Simulation summary

Formula; Space group; Case; Method; Remark; Result; expt.
Al₅InSb₅As; Pm; -; DFT-PBEsol; -; mean electron mass 0.08 electron masses; -
MoNb₃N₄; Amm2; -; hybrid DFT (HSE06); -; density of states within about 0.4 eV of the Fermi level 0.226 states/eV per atom; -
CoNi3Cu2; P3m1; (11-20) surface, 3.7 Å film; r2SCAN+rVV10; -; work function 4.38 eV; -
MoN₂ (molybdenum dinitride); P6̄m2; -; vdW-DF3-opt1; -; calculated smallest direct gap 1.232 eV; -
Mg₂SiO₄ (dimagnesium silicate); P3̄m1; Fe-on-Si substitution (Fe_Si), 1 out of 6; MS2; doubtful: it includes the strain energy of another functional's geometry; substitution energy 6.19 eV; -
SnGe₅Si₈; R3m; neutral Si vacancy (V_Si) (site 8 of 8), 42-atom cell, chemical potentials of the pure elements; DFT-PBEsol; doubtful: a label or description may not fit the structure that was computed; defect formation energy 3.06 eV; -
GaBiSe₃; P2₁/m; (010) facet, 15.6 Å thick film; hybrid DFT (HSE06); doubtful: the cells may differ in a second way, such as a distortion that only some of them made, so their differences needn't come from the stated change; electron affinity 4.07 eV; -
K₂HOCl; P2₁/m; (100) facet, 12.1 Å thick film; PBEsol+D3(BJ); -; electron affinity 1.04 eV; -
CsSnF3; Pnma; neutral F vacancy (site 2 of 3), 40-atom cell, from the pure elements; AM05; doubtful: it includes the strain energy of another functional's geometry; defect formation energy 5.10 eV; -
SnAgPt₆; P4/mmm; neutral Pt vacancy (V_Pt) (next to 4 Ag and 8 Pt), 32-atom simulation cell; DFT (r2SCAN); -; density of states within about 0.4 eV of the Fermi level 0.784 states/eV per atom; -
InRh₂Y₂; Immm; -; DFT (r2SCAN); -; "lattice constant a 4.395 Å; lattice constant b 5.889 Å; lattice constant c 8.214 Å; density 7.786 g/cm³; mean distance to the nearest neighbour 2.777 Å; shortest distance between two atoms 2.666 Å"; -
SnAu₂Ba₂; Immm; (010) facet, 6.4 Å thick film; hybrid DFT (HSE06); -; calculated band gap 0.44 eV; -
CoRhSrAs₂; I4̄m2; (100) facet, 7.8 Å thick film; HSE12; -; work function 4.14 eV; -
AgBa₄Ge; C2/c; (001) facet, 9.2 Å thick film; DFT (r2SCAN); -; calculated band gap 0.00 eV; -
Ca₂Sr₃Ba₄; C2/m; (010) facet, 6.7 Å thick film; vdW-DF3-opt2; -; work function 2.65 eV; -
AuMg₂; Pnma; neutral Mg vacancy (V_Mg) (site 2 of 2), 24-atom simulation cell; WC; -; density of states within about 0.4 eV of the Fermi level 0.335 states/eV per atom; -
PtGaSi; P4/nmm; -; MACE-MPA-0 (machine-learned potential); -; energy of formation -0.54 eV per atom; -
Zn₂LaGeC; Cmcm; -; AM05; -; energy of formation -0.04 eV per atom; -
ordered Hf₀.₇₅Ti₀.₂₅TaSi; Amm2; -; DFT (r2SCAN); -; "density of states within about 0.4 eV of the Fermi level 0.459 states/eV per atom; energy of mixing from TiTaSi and HfTaSi in the I4/mmm structure 8.297 meV/atom"; -
Ni₃Pt₄TiSi₈; Pm; -; optPBE-vdW; -; density of states within about 0.4 eV of the Fermi level 0.422 states/eV per atom; -
Ti4SiC2S; P-6m2; -; DFT (r2SCAN); -; volume 12.7 Å³ per atom; -
Ti₃Si₅Ge; C2; -; vdW-DF-cx; doubtful: it includes the strain energy of another functional's geometry; energy of formation -0.59 eV per atom; -
GaAlSb2; I-42d; -; DFT-PBEsol; -; "elastic constant C13 38.78 GPa; elastic constant C33 80.93 GPa; elastic constant C44 38.33 GPa; Poisson's ratio (Hill average) 0.260; Vickers hardness (empirical estimate) 4.552 GPa; longitudinal speed of sound in a polycrystal 4.361 km/s"; Al0.5Ga0.5Sb (alloy, F-43m): Knoop hardness = 335 kgf/mm², or 3.29 GPa (polycrystal)
beta-barium fluorozirconate; -; (110) facet, 9.5 Å thick film; hybrid DFT (HSE06); -; surface energy 0.27 J/m²; -
ZnPt₂Sc₄; R3̄m; Mg-on-Sc substitution (Mg_Sc) (11-fold site), 1 out of 16; r2SCAN+SOC; -; density of states within about 0.4 eV of the Fermi level 0.605 states/eV per atom; -
IrNaRb₂Br₆; P3̄m1; (101̄0) facet, 12.7 Å thick film; r2SCAN+SOC; -; ionization potential 4.92 eV; -
ZnCuHf₄; P4/mcc; (101) facet, 3.9 Å thick film; BEEF-vdW; -; density of states within about 0.2 eV of the Fermi level 1.431 states/eV per atom; -
BaAgSi; Immm; neutral Ba vacancy, 24-atom cell; DFT (LDA); -; density of states within about 0.4 eV of the Fermi level 0.595 states/eV per atom; -
Sn₄Pt₂Rh; R3̄m; -; hybrid DFT (HSE06); -; density of states within about 0.2 eV of the Fermi level 0.286 states/eV per atom; -
CoKCl₃; -; thin (101̄0)-oriented layer, ~12 Å thick, indexed on the ordered crystal's axes, outermost K replaced by Na; hybrid DFT (HSE06); -; ionization potential 7.06 eV; -
MgZn4Se4Te; Imm2; (010) surface, 8.2 Å film; DFT (LDA); -; ionization potential 5.72 eV; -
Ti3Ir; Fm-3m; (110) surface, 11.0 Å film; hybrid DFT (HSE06); -; density of states within about 0.2 eV of the Fermi level 1.103 states/eV per atom; -